We ran TPSS on B1 barium monoxide (at a pressure of 2 GPa) and found that its atomic volume is 20.8 Å³/atom.

We ran SevenNet-0 (machine-learned potential) on Au2Se (P-3m1, No. 164) and found that its atomic volume is 20.8 Å³/atom.

We ran DFT-HSE06 on MgBeGe2As4 (I-4, No. 82) and found that its atomic volume is 22.2 Å³/atom.

We ran DFT (LDA) on Ba3MgTe4 (Pm-3m) and found that its atomic volume is 37.9 Å³/atom.

When BaRh3B2 (P6/mmm, No. 191) ((0001) biaxial strain, ε = -1%) is calculated with DFT-PBEsol, the atomic volume is 13.6 Å³/atom.

When D022 VAl3 (I4/mmm) is calculated with DFT-PBEsol, the atomic volume is 14.4 Å³/atom.

When ordered MgS0.5Se0.5 (I-42d, No. 122) is calculated with DFT (LDA), the atomic volume is 23.5 Å³/atom.

We ran DFT (LDA) on SnPb2O4 (P1) (+1.5% biaxial strain in the (001) plane) and found that its atomic volume is 17.1 Å³/atom.

We ran PET-OMat-S (machine-learned potential) on Mg2LaHg2 (Fmmm, No. 69) and found that its atomic volume is 25.7 Å³/atom.

When IrAgTe4 (P2/m, No. 10) (at a pressure of 1 GPa) is calculated with DFT-r2SCAN, the atomic volume is 26.6 Å³/atom.

We ran DFT-PBEsol on BeCd3TeS3 (R3m, No. 160) (remark: doubtful: two programs disagree under PBEsol) and found that its atomic volume is 23.7 Å³/atom.

We ran DFT-PBEsol on Sr2Cu3Al (Cm, No. 8) and found that its atomic volume is 20.9 Å³/atom.

We ran rMS-RPBEl on Ir2AsPO8 (Imm2) and found that its atomic volume is 10.1 Å³/atom.

We ran DFT (LDA) on NaIrS2 (R-3m) and found that its atomic volume is 17.1 Å³/atom.

We ran DFT-HSE06 on Co2NbSi3 (P-4m2, No. 115) and found that its atomic volume is 13.7 Å³/atom.

When CdGa2SnAs4 (I-42m) is calculated with DFT-PBEsol, the atomic volume is 25.2 Å³/atom.